First-principles data

According to r2SCAN+rVV10, CaLaTe2 in P63/mmc has a reflectance (450 nm) of 26 %, a reflectance (550 nm) of 25 %, a reflectance (633 nm) of 18 % and a reflectance (650 nm) of 16 %.
According to r2SCAN+U+rVV10, C20H28CoNa2O26 in P-1 has an other spins edge below the valence band top of 0.58 eV and an other spins edge above the conduction band bottom of 0.00 eV.
According to r2SCAN+rVV10, K4La3CeS8 in R-3m has an electron mass (in the ab plane) of 1.8 m_e and an electron mass (along c) of 1.4 m_e.
At the DFT (r2SCAN) level, B3Ni5 in I4/mcm, #140 shows a plasma frequency of 3.49 eV, a rms Fermi velocity of 2.94 ×10⁵ m/s, a resistivity times mean free path of 12.7 ×10⁻¹⁶ Ω m², a lowest plasma frequency of 2.80 eV, a highest plasma frequency of 3.79 eV and a resistivity times mean free path along best axis of 11.0 ×10⁻¹⁶ Ω m².
According to r2SCAN+rVV10, aluminum fluoride oxide in Pmmn, #59 has a volume of 10 Å³/atom.
According to DFT (r2SCAN), Ni2IrCu in Cmmm has a states at the Fermi level per eV per atom of its element (Ni 3d) of 1.00, a states at the Fermi level per eV per atom of its element (Ir 5d) of 1.24 and a states at the Fermi level per eV per atom of its element (Cu 3d) of 0.33.
At the r2SCAN+U level, FrPu2F8 in C2/m shows a site moments (Pu) of 4.02 μB.
At the DFT (r2SCAN) level, AgMg3Zn8 in R3m, #160 shows a volume of 16 Å³/atom.
According to DFT (r2SCAN), Cu3O11V2 in C2/m, #12 has a log moment slope with log volume of 0.05 and a hydrostatic bulk modulus of 46.5 GPa.
At the DFT (r2SCAN) level, Cs4O5Rb2Zn2 in C2/m, #12 shows a mean Bader charge (Cs) of 0.78 e, a mean Bader charge (Rb) of 0.80 e, a mean Bader charge (Zn) of 1.07 e and a mean Bader charge (O) of -1.37 e.
At the DFT (r2SCAN) level, F6Fr2GaRb in Fm-3m, #225 shows a nearest neighbours (Ga–F) of 1.91 Å, a nearest neighbours (Rb–F) of 2.71 Å and a nearest neighbours (Fr–F) of 3.29 Å.
According to DFT (r2SCAN), MgPtZn4 in P6/mmm, #191 has a field gradient Vzz (Mg) of -2.00 ×10²¹ V/m², a field gradient's asymmetry (Mg) of 0.03, a quadrupole coupling size (Mg) of 9.60 MHz, a highest NQR line (Mg) of 2.88 MHz, a field gradient Vzz (Zn) of 2.80 ×10²¹ V/m² and a field gradient's asymmetry (Zn) of 0.07.
According to r2SCAN+U, divanadium trioxide in P-1, #2 has a mean electron mass of 13.00 m_e.
At the r2SCAN+rVV10 level, C8H10CuN8O6 in P-1, #2 shows a mean Bader basin volume (Cu) of 10.4 Å³, a mean Bader basin volume (C) of 8.8 Å³, a mean Bader basin volume (O) of 15.1 Å³, a mean Bader basin volume (N) of 12.4 Å³ and a mean Bader basin volume (H) of 4.7 Å³.
According to DFT (r2SCAN), NaCl-type zirconium monoarsenide (remark: metallic, and in good metals electrons carry most of the heat) has an electronic thermal conductivity by Wiedemann Franz at 300 K (PBEsol) of 22 W/(m K), a bulk over shear modulus of 1.86, a longitudinal sound speed of 5.65 km/s, a transverse sound speed of 3.16 km/s, a mean sound speed of 3.52 km/s, a Debye temperature of 384 K and a minimum lattice thermal conductivity of 0.89 W/(m K).
According to r2SCAN+U+rVV10, Sr2CoO2Br2 in I4/mmm has a mean Bader charge (Sr) of 1.57 e, a mean Bader charge (Co) of 1.25 e, a mean Bader charge (O) of -1.41 e and a mean Bader charge (Br) of -0.78 e.
At the r2SCAN+rVV10 level, AsBaS2 in C2, #5 shows a mean electron mass of 0.45 m_e.
According to DFT (r2SCAN), Co2Ni5Pt5 in C2/m, #12 has a sizes of spin moments (with spin-orbit coupling, Co) of 2.16 μB, a sizes of spin moments (with spin-orbit coupling, Ni) of 0.87 μB, a sizes of spin moments (with spin-orbit coupling, Pt) of 0.37 μB and a net spin moment (with spin-orbit coupling) of 9.85 μB per formula unit.
According to r2SCAN+rVV10 shifted to the HSE06 gap, Pb2Se6Tl2U in C2/m, #12 has a calculated onset above band gap of 0.40 eV, an onset of direct absorption at 10 per μm of 2.41 eV, a direct absorption at 589 nm of 0.43 per μm and an efficiency of an ideal solar cell 0.5 μm thick by direct absorption of 16.4 %.
At the r2SCAN+U level, Mg6O8V in Fm-3m, #225 shows a bulk over shear modulus of 1.58, a longitudinal sound speed of 8.71 km/s, a transverse sound speed of 5.11 km/s, a mean sound speed of 5.66 km/s, a Debye temperature of 786 K and a minimum lattice thermal conductivity of 2.3 W/(m K).
According to r2SCAN+rVV10, InLaPo2 in Amm2, #38 has an energy of formation of -1.1 eV/atom.
At the DFT (r2SCAN) level, Nb3Ir2In3 in P-62m shows a mean Bader charge (Nb) of 1.07 e, a mean Bader charge (Ir) of -1.42 e and a mean Bader charge (In) of -0.12 e.
At the DFT (r2SCAN) level, CoInTi in P-62m, #189 shows an energy of formation of -0.2 eV/atom.
At the DFT (r2SCAN) level, Ca2CuO6Rh in P21/c, #14 shows a resistivity times mean free path along worst axis of 65.8 ×10⁻¹⁶ Ω m² and a spin polarisation of current of -100 %.
At the r2SCAN shifted to the HSE06 gap level, N4Pa2Sr in Cmcm, #63 shows a calculated onset above band gap of 0.74 eV, an onset of direct absorption at 10 per μm of 3.25 eV, a direct absorption at 589 nm of 0.16 per μm and an efficiency of an ideal solar cell 0.5 μm thick by direct absorption of 10.1 %.
According to r2SCAN+U, BaCo5Cu3O24Sr7 in Cm, #8 has a states at the Fermi level per eV per atom of its element (Ba 5d) of 0.025, a states at the Fermi level per eV per atom of its element (Sr 4d) of 0.028, a states at the Fermi level per eV per atom of its element (Cu 3d) of 0.42, a states at the Fermi level per eV per atom of its element (Co 3d) of 0.27 and a states at the Fermi level per eV per atom of its element (O 2p) of 0.63.
At the r2SCAN+rVV10 level, ZnSn4Sb5 in R3m shows an electrons per atom (filled shells, Zn 3d) of 10, a band centre from the Fermi level (filled shells, Zn 3d) of -7.41 eV, an electrons per atom (filled shells, Sn 5s) of 1.6, a band centre from the Fermi level (filled shells, Sn 5s) of -7.51 eV, an electrons per atom (filled shells, Sn 5p) of 2.4 and a band centre from the Fermi level (filled shells, Sn 5p) of -3.49 eV.
At the DFT (r2SCAN) level, OZr2 in P42/mnm, #136 shows a mean Bader basin volume (Zr) of 18.9 Å³ and a mean Bader basin volume (O) of 10.3 Å³.
According to r2SCAN+rVV10, Cl8Ga2NaRb in R-3, #148 has a hole mass (in the ab plane) of 13 m_e and a hole mass (along c) of 15 m_e.
According to r2SCAN+U, Co6F11O in Amm2, #38 has an energy of formation of -2.2 eV/atom.
According to DFT (r2SCAN), BHf2Pt2Rh4 in I4/mmm, #139 has an interband ε2 (3 eV) of 25 and an interband ε2 (5 eV) of 11.
According to DFT (r2SCAN), OPdTi3 in Pm-3m, #221 has an electrons per atom (filled shells, Ti 3d) of 2.8, a band centre from the Fermi level (filled shells, Ti 3d) of -1.80 eV, an electrons per atom (filled shells, Pd 4d) of 9.2, a band centre from the Fermi level (filled shells, Pd 4d) of -3.61 eV, an electrons per atom (filled shells, O 2p) of 4.9 and a band centre from the Fermi level (filled shells, O 2p) of -8.10 eV.